| Compound | Symmetry | Functional | Result |
|---|---|---|---|
| Na4Ba3P4 | Immm, No. 71 | r2SCAN+rVV10 | calculated band gap 0.50 eV |
| MgTaNbO6 | P-31c, No. 163 | HSE06 | calculated smallest direct band-gap energy Eg,dir 5.00 eV; calculated Eg^SOC 4.80 eV; calculated minimum vertical band gap in the presence of SOC 5.00 eV |